Computed values

[hybrid DFT (HSE06)] hexagonal BiHg3Se4Br (space group P63mc, No. 186): calculated smallest direct band-gap energy E_g,dir = 2.06 eV